First-principles data

Q: What does r2SCAN+U give for the (010) face of Na5Mn2AlF12 in #14?
A: The valence band maximum below the vacuum level is 5.15 eV.

Q: What does r²SCAN give for the (116) face of Be4Si3P2Se3 in #115?
A: The valence band maximum below the vacuum level is 5.73 eV.